{"formula": "tetragonal Zn₃Mn₂Hf", "sg": "P4/mmm, No. 123", "case": "in the unit cell of HfTi₂Zn₃", "xc": "hybrid DFT (HSE06)", "theoretical bandgap [eV]": 0.00}
{"formula": "hexagonal Te₂Se", "sg": "P6₃mc, No. 186", "case": "+3% [0001] uniaxial strain, lateral dimensions fixed", "xc": "TASK", "m_e* [m_e]": 0.18}